DFT results

The reaction SiH2Br2(g) → SiH2Br* + Br* (dissociative adsorption) at the two atoms of one dimer (bare Si and bare Si) on Si(001) 2x1 (rest of the surface covered with H) (periodic cell with a 2.36 nm² cross section) was studied in transition-state theory on HSE06-D3(BJ)//r2SCAN+rVV10 (remark: r2SCAN+rVV10 missed its lab check on barriers), where its log10 of the rate of crossing the barrier in s⁻¹ (from the gas at 1 Torr, per free site, 600 °C) equals 4.3, its log10 of the rate of crossing the barrier in s⁻¹ (from the gas at 1 Torr, per free site, 800 °C) equals 3.7 and its log10 of the rate of crossing the barrier in s⁻¹ (from the gas at 1 Torr, per free site, 1000 °C) equals 3.4.